First-principles data

Compound & Space group & System & Theory & Remark & Result \\
\hline
Mo1 Se4 W1 & Pmma, #51 & +2% biaxial strain parallel to (100) & PBE+D3(BJ) & - & strain-induced change in total energy 10.46 meV/atom; mean in-plane stress σ$_{∥}$ (positive = tensile) 4.203 GPa \\
PbSnSeTe & P4/mmm & +1.5% biaxial strain in the (001) plane & SCAN & - & strain-induced change in total energy 5.186 meV/atom; mean in-plane stress σ$_{∥}$ (positive = tensile) 1.764 GPa \\
Ge1 Si1 & P3m1, #156 & [1$\bar{1}$00] axis strained uniaxially by -1% & GFN1-xTB (tight binding) & - & strain-induced change in total energy 0.781 meV/atom; uniaxial stress (+ tensile, − compressive) -1.080 GPa \\
Nb1 O4 W1 & Cmmm, #65 & [100] axis strained uniaxially by -0.8% & DFT (PBEsol) & - & strain-induced change in total energy 1.326 meV/atom; uniaxial stress (+ tensile, − compressive) -4.867 GPa \\
Fe2Rh3In & P-3m1 & -1% biaxial strain in the (11-20) plane & PET-OMat-S (machine-learned potential) & - & strain-induced change in total energy 2.601 meV/atom; mean in-plane stress σ$_{∥}$ (positive = tensile) -2.881 GPa \\
Co1 Ni1 Pt6 Si8 & Cm, #8 & +3% biaxial strain parallel to (001) & DFT (PBEsol) & doubtful & strain-induced change in total energy 23.22 meV/atom \\
MgZn4O5 & C2/m & -1% biaxial strain in the (001) plane & MACE-MPA-0+D3(BJ) (machine-learned potential) & - & strain-induced change in total energy 1.808 meV/atom; mean in-plane stress σ$_{∥}$ (positive = tensile) -2.984 GPa \\
tetragonal BaTiO$_{3}$ & P4mm, #99 & -3.6% biaxial strain parallel to (001) & PET-MAD-S 1.6 (machine-learned potential) & - & strain-induced change in total energy 27.51 meV/atom; mean in-plane stress σ$_{∥}$ (positive = tensile) -8.721 GPa \\
Al1 As1 O4 & P3$_{1}$21, #152 & +3% biaxial strain parallel to (0001) & DFT (PBE) & - & strain-induced change in total energy 4.293 meV/atom; mean in-plane stress σ$_{∥}$ (positive = tensile) 1.685 GPa \\
Cd1 Hg1 S2 & P3m1, #156 & +1.6% biaxial strain parallel to (10$\bar{1}$0) & PET-MAD-S 1.6 (machine-learned potential) & - & strain-induced change in total energy 2.937 meV/atom; mean in-plane stress σ$_{∥}$ (positive = tensile) 1.150 GPa \\
Fe2 Ni1 Pt1 & Pmmm, #47 & biaxially strained by +1.6% in the (010) plane, cell otherwise fixed & MACE-MPA-0 (machine-learned potential) & - & strain-induced change in total energy 7.984 meV/atom; mean in-plane stress σ$_{∥}$ (positive = tensile) 6.042 GPa \\
O6 Pb2 Ti1 Zr1 & I4/m, #87 & -1.5% biaxial strain parallel to (001) & DFT-LDA & - & strain-induced change in total energy 5.917 meV/atom; mean in-plane stress σ$_{∥}$ (positive = tensile) -4.829 GPa \\
S3 Se1 W2 & Cm, #8 & +1% biaxial strain parallel to (100) & DFT-LDA & doubtful: it includes the strain energy of another functional's geometry & strain-induced change in total energy 7.757 meV/atom \\
O3 Sn1 Zn1 & R32, #155 & biaxially strained by -3.6% in the (0001) plane, cell otherwise fixed & rigid-ion Morse (force field) & - & strain-induced change in total energy 38.85 meV/atom; mean in-plane stress σ$_{∥}$ (positive = tensile) -17.05 GPa \\
Cr1 O3 Y1 & Pnma, #62 & biaxially strained by +2% in the (100) plane, cell otherwise fixed & MACE-MPA-0+D3(BJ) (machine-learned potential) & not the ground state & strain-induced change in total energy 11.50 meV/atom; mean in-plane stress σ$_{∥}$ (positive = tensile) 7.797 GPa \\
O4 Si1 Sn1 & P6$_{3}$, #173 & -2% biaxial strain parallel to (0001) & MACE-MPA-0 (machine-learned potential) & - & strain-induced change in total energy 2.378 meV/atom; mean in-plane stress σ$_{∥}$ (positive = tensile) -0.979 GPa \\